compound, symmetry, system, experiment, theory, remark, result
AlMe2(OiPr) adsorbed on bare Rh(111), -, "coverage 1.01 per nm², intact", -, r2SCAN+rVV10, "partly dissociated, with a bond stretched by over 18%; at best metastable, as a reacted form is lower in r2SCAN+rVV10", "shortest bond from adsorbate Al to surface Rh 2.50 Å; shortest bond from adsorbate C to surface Rh 2.14 Å; shortest bond from adsorbate O to surface Rh 2.12 Å; largest Al-C bond length change, adsorbed minus free molecule 0.377 Å; largest Al-O bond length change, adsorbed minus free molecule 0.082 Å; largest C-O bond length change, adsorbed minus free molecule 0.014 Å"
"w-GaN:Sc with Sc at 50% of cation sites, located in every other (0001) cation plane", -, "stress-free, Ga24Sc24N48 cell, uniform polarization reversal through the layered hexagonal structure", -, LDA, the same calculation in r2SCAN+rVV10 missed its lab check; real films switch at far lower fields, "intrinsic coercive field from the maximum slope of the switching path, forward 11.9 MV/cm; intrinsic coercive field for backward switching, from the steepest slope of the energy path 11.9 MV/cm"
gas-phase dissociative ionization e⁻ + Ni(dmap)2 → Ni(dmap) + dmap⁺ (rearranged) + 2 e⁻, -, dmap: 1-dimethylamino-2-propoxo, -, ωB97M-V//ωB97X-D3(BJ), not checked against measurements, 0 K thermochemical threshold energy 9.28 eV
N2 adsorbed on Si-terminated NbSi2(10-12), -, -, -, optB88-vdW//rev-vdW-DF2, the same calculation in rev-vdW-DF2 missed its lab check on binding energies, "ΔG of adsorption at 200 °C and a pressure of 10 Pa, harmonic adsorbate model 0.66 eV; ΔG of adsorption at 300 °C and a pressure of 10 Pa, harmonic adsorbate model 0.88 eV; ΔG of adsorption at 400 °C and a pressure of 10 Pa, harmonic adsorbate model 1.10 eV"
diamond cubic elemental silicon, -, "substitutional Zn adjacent to interstitial Na (Zn_Si–Naᵢ), in its lowest form at each charge", -, r2SCAN, -, lowest eigenvalue of the elastic dipole tensor in charge state 0 (positive for lattice expansion) 5.2 eV; middle principal value of the elastic dipole tensor P_ij at q = 0 (positive = expands the crystal) 11.8 eV; largest eigenvalue of the defect force-dipole tensor at charge 0 (positive when the defect expands the lattice) 12.4 eV
product complex of the gas-phase protolysis Ir(MeCp)(chd) + HI → Ir(chd)I + MeCpH, -, "singlet; MeCpH: 1-methylcyclopentadiene, chd: 1,3-cyclohexadiene", -, PW6B95-D3(BJ)//ωB97X-D3(BJ), not checked against measurements, ΔH_298 with respect to the isolated reactants -55.8 kJ mol⁻¹
gas-phase reaction Hf(NMe2)4(NHMe2) → Hf(NMe2)4 + HNMe2, -, -, -, ωB97M(2)//PBE0-D3(BJ), not checked against measurements, bond dissociation enthalpy at 298 K 62.4 kJ mol⁻¹
Sb adatom on free-standing single-layer hexagonal BN with a four-atom vacancy (one N plus its three nearest neighbours) and 6 O-substituted rim atoms, -, -, -, RPBE on r2SCAN+rVV10 geometries, the same calculation in r2SCAN+rVV10 missed its lab check, "binding energy at the most stable site, relative to the free atom (positive = bound) -0.12 eV; relative energy of the permeation transition state (reference: isolated atom) 2.96 eV; energy relative to an adatom on the pristine sheet at its deepest site 0.01 eV; energy relative to an adatom on the pristine sheet at the transition state for passing through 2.84 eV"
amorphous Ga2O3, -, "O vacancy holding one H (charge 0; as H on metal; the missing O was bonded to 3 Ga; nearest metals Ga at 1.1 Å, Ga at 1.8 Å, Ga at 3.0 Å, Ga at 3.5 Å and Ga at 3.7 Å)", -, r2SCAN, not checked against measurements; a learned potential made the glass; this form is never the stable one in HSE06, "root-mean-square width of the entire electron spin resonance spectrum arising from indium, gallium and hydrogen hyperfine interactions 40.1 mT; standard deviation σ of the entire In, Ga and H hyperfine pattern in ESR after removing the nucleus with the largest contribution 7.9 mT; participation ratio P of the spin distribution (~180-atom cell, whole cell = 1) 0.038"
hcp-Ru asymmetric 77° (9 5̄ 4̄ 3̄)/(3̄ 8 5̄ 7̄) grain boundary with O impurities, -, "lowest arrangement found, 2.17 solute atoms per nm²", -, PBEsol, not checked against measurements; the solute changed the boundary's structure, "mean segregation energy per solute atom from the most favorable site in bulk Ru, negative if bound -2.67 eV"
zircon (ZrSiO₄), -, "Zn at the Zr position (Zn_Zr), with the pure elements as reservoirs", -, rev-vdW-DF2 with HSE06 band edges, not checked against measurements, defect formation energy E^f for a mid-gap Fermi level 7.77 eV; ground-state defect charge for E_F − E_V = E_g/2 -2 e
H₃PO₄-mediated Si–O bond cleavage of Si(OH)F₂-OH in water, -, "3 further explicit waters, etchant at 1 mol/L, associative path", -, LC-ωPBE-D3(BJ)/SMD//B3LYP-D4, "this method missed its lab check; in ωB97M-V/SMD it lies below a neighboring minimum, so is no barrier from that side", "relative Gibbs energy of TS2 (hydrogen transfer, 25 °C, separated reactants as zero) 16.5 kJ mol⁻¹"
an adlayer of atomic F on Si-terminated CoSi2(111), -, 1.12 nm² cell, -, RPBE//rev-vdW-DF2, "not checked against measurements; the surface itself rearranges; may be far too high, as forms that rebuild the surface were set aside", "average formation energy per adsorbate at a coverage of 16.1 nm⁻², relative to gas-phase F₂ -3.38 eV; average formation energy per adsorbate at a coverage of 17.0 nm⁻², relative to gas-phase F₂ -3.33 eV"
"clean NiSi(010) (Pnma setting, b the shortest axis)", -, "Cl atom (bonded to Mo, and to Ni of the surface) of intact adsorbed MoCl5, coverage 0.89 per nm²", -, r2SCAN on r2SCAN+rVV10 geometries, "the thin slab distorts; the surface is metastable, as it has a lower form; partly dissociated, with a bond stretched by over 18%; at best metastable, as a reacted form is lower", "ground-state Bader charge of Cl -0.52 e; Bader charge on core-ionised Cl, counting the hole's positive charge -0.01 e; gain in QTAIM electron population of the adsorbate due to the core hole (exaggerates the charge transfer) 0.66"
P segregated to the Σ17 (530)[001] symmetrical tilt grain boundary in body-centered cubic Mo, -, 1.15 solute atoms per nm², -, RPBE, the same calculation in r2SCAN missed its lab check, "min. E_seg, E(most stable segregation site) − E(most stable site in bulk Mo) -1.75 eV"
a shorted capacitor of wurtzite Al0.67Sc0.33N (0001) between Rh-ended RhAl(001) electrodes, -, "8 cation planes thick, ordered alloy with zigzag chains of the rarer cation, CsCl-type RhAl strained to fit the film, abrupt single-domain model", -, PBEsol with a finer k-mesh on r2SCAN+rVV10 geometries, the same calculation in r2SCAN+rVV10 missed its lab check; the electrode is strained by up to 5.3%; includes any change in the interface's bonding, change in the interfacial barrier E_C − E_F on ferroelectric switching (P away from minus toward the electrode) 0.84 eV
"O₂-substituted 1T-PtS₂ single layer, O₂ on the S sublattice, free-standing", -, -, -, r2SCAN+rVV10, such values missed their lab check, (+/0) level relative to the valence band maximum -0.28 eV; (+/0) level's depth below the conduction band minimum 2.34 eV; (+1/0) transition level referenced to vacuum -6.96 eV; (0/-) level relative to the valence band maximum 2.33 eV; (0/-) level's depth below the conduction band minimum -0.27 eV; (0/-1) transition level referenced to vacuum -4.35 eV
gas-phase reaction GaCl2(OiPr) → GaCl2 + OiPr, -, -, -, ωB97M(2)//PBE0-D3(BJ), not checked against measurements, bond dissociation enthalpy at 298 K 374.6 kJ mol⁻¹
wurtzite Zn0.67Mg0.33O with Sn on 4.17% of the cation sites and compensating vacancies on 4.17% of the cation sites, -, "stress-free, one quasi-random Zn28Mg16Sn2O48 cell, single domain", -, PBEsol, the same calculation in r2SCAN+rVV10 missed its lab check; functionals disagree widely, "piezoelectric strain constant d33 70.4 pm/V; clamped-film piezoelectric coefficient d33,f along c 26.45 pm/V"
InGaZnO₄ with an amorphous structure, -, "Ga atom (bonded to 4 O; 3.84 Å from the defect) at interstitial H (charge -1; as H on metal; nearest metals In at 1.8 Å, In at 2.0 Å, Ga at 3.0 Å, Ga at 3.0 Å and In at 3.1 Å)", -, HSE06 on r2SCAN geometries, such values missed their lab check; a learned potential made the glass; usually not the lowest form at this charge; includes a lasting rearrangement of the glass, ⁷¹Ga QCC (C_Q) 8.8 MHz
the aqueous oxidation of the Ge-Si bond of Ge(SiH3)2(OH)-SiH3 (a cluster model of SiGe) by HO2⁻, -, "3 further explicit waters, etchant at 1 mol/L, multistep oxidation", -, PBE0-D3(BJ)/SMD//B3LYP-D4, this method missed its lab check; ωB97M-V's barriers for Ge and SiGe are far above those from measured etch rates, Gibbs free energy barrier at 25 °C (largest rise from the reactants or any preceding minimum) 35.5 kJ mol⁻¹; log10(k_Eyring/s⁻¹) per bond at 25 °C with 1 mol/L etchant 6.6
the reaction SiH3SiH* → SiH3* + SiH* on Si-terminated hexagonal MoSi2(10-11), -, -, -, optB88-vdW//rev-vdW-DF2, the same calculation in rev-vdW-DF2 missed its lab check; the surface itself rearranges; an earlier saddle may be higher, "intrinsic activation energy of the surface step, from the adsorbed reactant 0.44 eV"
alpha-quartz SiO2, P3221, "Sn on Si's site next to interstitial F, charge -1, atom: F with 1 Sn at 1.99 Å and 2 O at 2.47 to 2.57 Å, part of the defect", -, r2SCAN ΔSCF, "such values missed their lab check, which had only other elements", "F 1s core-level shift with respect to F_O in the +1 charge state -7.54 eV; initial-state term of ΔE_B(F 1s) (reference: F on the O site, defect charge +1) -6.89 eV; final-state contribution to the F 1s core-level shift relative to F on the O site in charge state +1 -0.65 eV"
O-vacancy defect near the interface between Al₂O₃ and Al₀.₂₅Ga₀.₇₅N(0001), -, "1.1 Å into the amorphous Al2O3 from interface 2, the N face, (000-1), of Al0.25Ga0.75N against Al2O3, at a site bonded to 3 Al", -, TASK, one site in one model; a metastable level in HSE06; the glass itself may hold the carrier; the defect moves or rebonds away from this site; the same calculation in HSE06 missed its lab check, Fermi level position above the Al₀.₂₅Ga₀.₇₅N VBM where the stable charge state changes between +1 and 0 0.97 eV
antipolar Pbca phase of HfO₂ with 25% Zr substitution on the cation sublattice, -, "stress-free, one quasi-random Hf24Zr8O64 cell", -, r2SCAN+rVV10, -, smallest of the three pseudocubic lattice parameters 5.002 Å; intermediate pseudo-cubic cell parameter 5.056 Å; longest pseudocubic lattice parameter 5.229 Å
chlorine at the Σ3 (111)[11̄0] symmetric tilt grain boundary in fcc iridium, -, one solute atom per 0.77 nm², -, r2SCAN, not checked against measurements, "surface binding energy of the solute relative to a substitutional site in bulk Ir, negative for binding, for the site inherited from the cleaved boundary -4.88 eV"
Gd-doped tetragonal (P42/nmc) ZrO₂ with Gd on 6.25% of cation sites and compensating vacancies on 1.56% of O sites, -, "clamped to the polar phase's (001) plane at -2% biaxial strain, in its own lowest orientation, one quasi-random Zr30Gd2O63 cell", -, PBEsol, the same calculation in r2SCAN+rVV10 missed its lab check, energy above the polar Pca2_1 film -15.7 meV per formula unit
tungsten silicide, No. 139, "(211) surface plane, outer planes as cut: Si/W/Si/Si at depths of 0.0/0.5/1.0/1.4 Å, axes: 3.2 × 3.2 × 7.9 Å", WSi2 (I4/mmm): work function 4.62 eV, optB88-vdW//rev-vdW-DF2, not checked against measurements, electron work function 4.79 eV
gas-phase ligand exchange Ru(MeCp)2 + AlH3 → RuH(MeCp) + AlH2(MeCp), -, -, -, ωB97M-V//ωB97X-D3(BJ), not checked against measurements, H(products) − H(reactants) at 298 K 273.2 kJ mol⁻¹; reaction Gibbs energy Δ_rG at 100 °C and 1 bar 243.1 kJ mol⁻¹; reaction Gibbs energy Δ_rG at 200 °C and 1 bar 235.2 kJ mol⁻¹; reaction Gibbs energy Δ_rG at 300 °C and 1 bar 227.3 kJ mol⁻¹; reaction Gibbs energy Δ_rG at 400 °C and 1 bar 219.4 kJ mol⁻¹
rutile TiO2 with 6 Hf for Ti in 8 formula units, -, "one quasi-random cell, stress-free, space group Cm, the ideal rutile cell's axes a ≤ b, single domain at 0 K and fixed strain", -, LDA, "the same calculation in r2SCAN+rVV10 missed its lab check; the cell is polar, so this may be a frozen ferroelectric's response; undoped rutile TiO2 comes out much too soft", average static dielectric constant 39.5; a-axis static dielectric constant 40.4; static dielectric constant along b 40.4; ε_c(0) 37.6
"one Rh atom on free-standing monolayer 1T-ZrS2 with two S vacancies, one in each face and as close as they can be", -, -, -, r2SCAN+rVV10, not checked against measurements; the empty opening is metastable; leaving the opening costs more, "E_b for penetration through the sheet, from the landing site 1.24 eV"
m-hafnium(IV) oxide, -, "interstitial N adjacent to interstitial N (Nᵢ–Nᵢ), charge 0, C1 symmetry, atom: one of the defect's two N, with 1 N and 3 Hf as neighbours", -, r2SCAN, -, largest eigenvalue of the on-site force-constant matrix (all other atoms held fixed) 116.7 eV/Å²; second-largest eigenvalue of the single-atom Hessian (all other atoms frozen) 15.8 eV/Å²; smallest eigenvalue of the on-site force-constant matrix with all other atoms held fixed 5.26 eV/Å²